orthorhombic CdP2(100)/rhombohedral Al2O3(11-23) junction
functional: r2SCAN+rVV10 with HSE06 band edges
valence band discontinuity ΔE_v (positive if higher in the film): 2.99 eV
conduction band discontinuity ΔE_c (positive if higher in the film): -3.09 eV

cubic KMgF3(100) covered by tetragonal TaMoN(001)
functional: r2SCAN+rVV10
remark: this method failed a lab check: work of separation
ideal work of separation: 0.628 J m-2